Computed values

Compound  Space group  System  Method  Remark  Result  measured
titanium mononitride (TiN)  Pm-3m, No. 221  -  PBEsol  -  electronic density of states near the Fermi level (within about 0.2 eV) 0.790 states/eV per atom; Voigt–Reuss–Hill shear modulus 90.12 GPa; Young's modulus (Voigt–Reuss–Hill average) 238.2 GPa; single-crystal elastic constant C11 422.7 GPa; single-crystal elastic constant C12 121.8 GPa; single-crystal elastic constant C44 63.11 GPa  TiN (Fm-3m): shear modulus 176.2 GPa, Young's modulus 350 GPa
MoNi  Pmma, No. 51  +4.5% shear deformation between [001] and [100]  revTPSS  -  electronic density of states near the Fermi level (within about 0.2 eV) 0.890 states/eV per atom; Fermi-surface average of vF 3.239 10⁵ m/s  -
Sc2Rh3Ge  R-3m, No. 166  -  r2SCAN  -  electronic density of states near the Fermi level (within about 0.2 eV) 0.601 states/eV per atom; direction-averaged ωp 4.321 eV; in-plane Drude plasma frequency 3.149 eV; c-axis Drude plasma frequency 6.015 eV; direction-averaged ρλ 11.69 10⁻¹⁶ Ω m²; (ρλ)_ab 20.14 10⁻¹⁶ Ω m²  -
MoRu5Si4  P4/mmm, No. 123  -  r²SCAN+SOC  doubtful  electronic density of states near the Fermi level (within about 0.2 eV) 0.231 states/eV per atom  -